With hybrid DFT (HSE06), we obtain for Fe on Ti's site in anatase TiO2 (I41/amd) (net spin 3 μB at charge +1 and 4 μB at charge 0) (remark: the same atoms are lower as another defect; such values missed their lab check) a structural relaxation energy of the q = +1 state from the atomic positions of the q = 0 state of 0.91 eV, a Huang–Rhys S of the final charge state +1 after a vertical transition at the geometry of charge state 0 of 15, an effective mode energy in charge state +1, one-dimensional +1/0 configuration coordinate of 53 meV, a structural relaxation energy of the q = 0 state from the atomic positions of the q = +1 state of 1.11 eV, a Huang–Rhys S of the final charge state 0 after a vertical transition at the geometry of charge state +1 of 17 and an effective mode energy in charge state 0, one-dimensional +1/0 configuration coordinate of 59 meV.
With DD-r2SCAN, we obtain for Al on As's site in zinc-blende AlAs (F-43m) (net spin 2 μB at charge +2 and 3 μB at charge +1) (remark: one charge is never the lowest (negative U); from an extrapolated curve; such values missed their lab check) a structural relaxation energy of the q = +2 state from the atomic positions of the q = +1 state of 0.34 eV and a Huang–Rhys S of the final charge state +2 after a vertical transition at the geometry of charge state +1 of 23.
Calculations on a Te monovacancy in zinc-blende CdTe (net spin 1 μB at charge +1 and 0 μB at charge 0) with DD-r2SCAN (remark: one charge is never the lowest (negative U); such values missed their lab check) yield a structural relaxation energy of the q = +1 state from the atomic positions of the q = 0 state of 0.66 eV and a structural relaxation energy of the q = 0 state from the atomic positions of the q = +1 state of 1.24 eV.
Calculations on a N atom occupying an O lattice site in zircon-type HfSiO<sub>4</sub> (net spin 1 μB at charge +2 and 0 μB at charge +1, in a metastable form at charge +2) with DFT (r2SCAN) (remark: one charge is never the lowest (negative U); the same atoms are lower as another defect; the spin is unsure; from an extrapolated curve; such values missed their lab check) yield a structural relaxation energy of the q = +2 state from the atomic positions of the q = +1 state of 1.11 eV and a Huang–Rhys S of the final charge state +2 after a vertical transition at the geometry of charge state +1 of 26.
Calculations on the complex formed by a Ca atom occupying a Hf lattice site and F at an interstitial site in monoclinic HfO<sub>2</sub> (net spin 0 μB at charge -1 and 1 μB at charge -2) with HISS (remark: the same atoms are lower as another defect; a lower electronic state was found; it has rearranged away from the named sites; one charge is never the lowest (negative U); from an extrapolated curve; such values missed their lab check) yield a structural relaxation energy of the q = -2 state from the atomic positions of the q = -1 state of 4.73 eV and a Huang–Rhys S of the final charge state -2 after a vertical transition at the geometry of charge state -1 of 130.
With DFT (r2SCAN), we obtain for Ga on Mg's site in MgO (Fm-3m) (net spin 1 μB at charge 0 and 0 μB at charge -1) (remark: one charge is never the lowest (negative U); such values missed their lab check) a structural relaxation energy of the q = 0 state from the atomic positions of the q = -1 state of 1.41 eV, a Huang–Rhys S of the final charge state 0 after a vertical transition at the geometry of charge state -1 of 21, an effective mode energy in charge state 0, one-dimensional 0/-1 configuration coordinate of 60 meV, a structural relaxation energy of the q = -1 state from the atomic positions of the q = 0 state of 1.25 eV, a Huang–Rhys S of the final charge state -1 after a vertical transition at the geometry of charge state 0 of 18 and an effective mode energy in charge state -1, one-dimensional 0/-1 configuration coordinate of 64 meV.
Calculations on Pt at an interstitial site in α-Al<sub>2</sub>O<sub>3</sub> (net spin 1 μB at charge +1 and 0 μB at charge 0) with hybrid DFT (HSE06) (remark: such values missed their lab check) yield a structural relaxation energy of the q = +1 state from the atomic positions of the q = 0 state of 1.93 eV and a structural relaxation energy of the q = 0 state from the atomic positions of the q = +1 state of 2.00 eV.
With DFT (r2SCAN), we obtain for a vacancy of Se in zinc-blende ZnSe (F-43m) (net spin 0 μB at charge +2 and 1 μB at charge +1) (remark: one charge is never the lowest (negative U); such values missed their lab check) a structural relaxation energy of the q = +2 state from the atomic positions of the q = +1 state of 1.02 eV.
With DFT (r2SCAN), we obtain for a Cr atom occupying an Al lattice site in wurtzite AlN (net spin 2 μB at charge +1 and 3 μB at charge 0) (remark: such values missed their lab check) a structural relaxation energy of the q = +1 state from the atomic positions of the q = 0 state of 0.79 eV, a Huang–Rhys S of the final charge state +1 after a vertical transition at the geometry of charge state 0 of 10, an effective mode energy in charge state +1, one-dimensional +1/0 configuration coordinate of 71 meV, a structural relaxation energy of the q = 0 state from the atomic positions of the q = +1 state of 0.82 eV, a Huang–Rhys S of the final charge state 0 after a vertical transition at the geometry of charge state +1 of 11 and an effective mode energy in charge state 0, one-dimensional +1/0 configuration coordinate of 69 meV.
Calculations on the complex formed by a Zn atom occupying an In lattice site and an In monovacancy in bixbyite In<sub>2</sub>O<sub>3</sub> (on the In site with 6 O neighbours at a mean 2.18 Å and the In site with 6 O neighbours at a mean 2.19 Å, net spin 3 μB at charge +1 and 2 μB at charge 0) with DD-r2SCAN (remark: the same atoms are lower as another defect; the spin is unsure; such values missed their lab check) yield a structural relaxation energy of the q = +1 state from the atomic positions of the q = 0 state of 1.01 eV, a Huang–Rhys S of the final charge state +1 after a vertical transition at the geometry of charge state 0 of 32, an effective mode energy in charge state +1, one-dimensional +1/0 configuration coordinate of 27 meV, a structural relaxation energy of the q = 0 state from the atomic positions of the q = +1 state of 1.17 eV, a Huang–Rhys S of the final charge state 0 after a vertical transition at the geometry of charge state +1 of 34 and an effective mode energy in charge state 0, one-dimensional +1/0 configuration coordinate of 31 meV.
With hybrid DFT (HSE06), we obtain for the complex formed by a substitutional P dopant and a substitutional P dopant in diamond-cubic Ge (net spin 0 μB at charge +2 and 1 μB at charge +1) (remark: the pair isn't bound at some charges; from an extrapolated curve; such values missed their lab check) a structural relaxation energy of the q = +1 state from the atomic positions of the q = +2 state of 0.32 eV and a Huang–Rhys S of the final charge state +1 after a vertical transition at the geometry of charge state +2 of 21.
Calculations on a Rh atom occupying a Si lattice site in zinc-blende GeSi with DD-RSH-CAM (remark: unreliable, as a larger cell changes the relaxation energy greatly) yield a reorganization energy for electron capture by the q = +1 defect of 0.16 eV.